Simulation summary

Within r2SCAN, tetragonal Zn2GeS4 [I-42m] is found to have a static dielectric constant κ of 8.3. InAsS4 [I-4] was studied in HSEsol, where its static dielectric constant κ equals 8.4. orthorhombic La3GaO6 [Cmc2_1] was studied in r²SCAN+rVV10, where its static dielectric constant κ equals 16.6. monoclinic K2Ta3Cl9 [C2/m] was studied in r2SCAN, where its static dielectric constant κ equals 6.3. monoclinic SrAl2O4 was studied in r²SCAN0, where its static dielectric constant κ equals 8.5. orthorhombic In2AlP3 [Imm2] was studied in r²SCANh, where its static dielectric constant κ equals 10.9. zincblende ZnO was studied in r2SCAN, where its static dielectric constant κ equals 9.3. In the lab, ZnO (P63mc) shows a static permittivity of 9 (300 K, bulk). Within HSE06, Cu2BeGeS4 [I-42m] is found to have a static dielectric constant κ of 8.4. monoclinic VO(AsO4) [Cc] was studied in r2SCAN, where its static dielectric constant κ equals 13.4. cubic CuSc5S8 [F-43m] was studied in r2SCAN, where its static dielectric constant κ equals 14.6. Within HSEsol, K2CuNbS4 [Fddd] is found to have a static dielectric constant κ of 8.2. Within r2SCAN, Na2MgGeO4 [Pc] is found to have a static dielectric constant κ of 5.4.